{"compound": "Σ13(134) copper grain boundary containing one vacancy at the small-volume site per 2-fold cell", "method": "PET-MAD (a learned potential)", "segregation energy normalised per defect [eV]": -1.09, "grain boundary energy [J m⁻²]": 0.938, "excess volume [Å]": 0.282}
{"compound": "second configuration of the Cu Σ27(115) GB with interstitial S at site 1", "method": "PET-MAD (a learned potential)", "segregation energy normalised per defect [eV]": 0.132, "excess volume [Å]": 1.04}